Calculated properties

Formula & System & Theory & Remark & In 3d core-level shift (CLS) from the mean In binding energy in the pristine film [eV] \\
\hline
amorphous InGaZnO4 of low density (4.75 g/cm³) & In atom (with a share of the trapped electrons; neighbours O at 2.17 and 2.22 Å; nearest metal Zn at 3.21 Å; 3.54 Å from the defect) at interstitial H (charge -1; as a hydroxyl; nearest metals Ga at 2.4 Å, Ga at 2.5 Å, Zn at 2.5 Å, Zn at 3.2 Å and In at 3.4 Å) & LAK ΔSCF on r²SCAN geometries & not checked against measurements; a learned potential made the glass; metals trap two of the electrons, and in HSE06 such forms are almost never as stable as charge +1; includes a lasting rearrangement of the glass; without the cell's charged background, about 0.2 eV higher per unit of positive charge & -0.50 \\